DFT results

LaIrSi3 in I4mm, As_Si (5-fold site), 1 of 15 replaced / rSCAN / near-Fermi-level density of states (DOS, window half-width ≈ 0.4 eV): 0.294 states/eV per atom
rock-salt lutetium monosulfide in Fm-3m, Ti_Lu, 1 of 16 replaced / GGA-PBEsol / unit-cell parameter a: 5.288 angstrom / ⟨d⟩ from the doped site to its 6 NNs: 2.582 angstrom / per-atom volume change ΔV/V0: -1.069 %
vanadia in Pnma, Cl_O (site 2 of 4), 1 of 20 replaced / GGA-PBE / total spin moment ms of the cell: 1 Bohr magnetons
Nb4C3N in Pm-3m / rVV10 / near-Fermi-level density of states (DOS, window half-width ≈ 0.4 eV): 0.432 states/eV per atom
SrAlSn in P63/mmc / GGA-PBEsol / E_form: -0.48 eV/atom
tetragonal rutile vanadium(IV) oxide, (100) facet, 9.1 Å thick film / GGA-PBEsol / γ_surf: 0.70 J/m2
ZnGeCSe in R3m, Br_Se, 1 of 7 replaced / PBE+D3 (remark: doubtful) / near-Fermi-level density of states (DOS, window half-width ≈ 0.4 eV): 0.120 states/eV per atom
Cd2SnSSe2 in P3m1, Ga_Cd (next to 6 Se), Ga doping level: 25% / r²SCAN / near-Fermi-level density of states (DOS, window half-width ≈ 0.4 eV): 0.187 states/eV per atom
Ga2PSb in Pmc21 / HSE06+D3(BJ)-ATM / calculated bandgap energy: 0.80 eV
RhCu3Al8 in C2, neutral V_Cu (next to 8 Al and 2 Cu), supercell size: 36 atoms, reference: pure elements / PET-OMat-S (machine-learned potential) / defect formation enthalpy ΔHf: 0.77 eV
SrNiO2 in Cmcm, (001) facet, 5.6 Å thick film / GGA-PBEsol / net spin moment: 0.17 μB/atom
ordered Hf0.5Ti0.5O2 in P-421m, (100) facet, 7.0 Å thick film / GGA-PBE (remark: doubtful: it includes the strain energy of another functional's geometry) / γ_surf: 0.95 J/m2
w-aluminium nitride, (10-10) facet, 21.4 Å thick film / HSE06@PBE / electron affinity: 2.45 eV [lab value: AlN (P63mc): electron affinity = 1.9 eV]
Hf3W3C5 in Cm / PET-OMat-S (machine-learned potential) / VRH shear modulus G: 160.0 GPa / isotropic Young's modulus in the Voigt–Reuss–Hill (VRH) scheme: 389.0 GPa / Poisson's ratio (Voigt–Reuss–Hill average): 0.216
LiSr4Mg in I422 / PW91 / near-Fermi-level density of states (DOS, window half-width ≈ 0.4 eV): 1.130 states/eV per atom
KBiS2 in R-3m, (11-20) surface, 12.3 Å film / LAK / electron affinity: 2.24 eV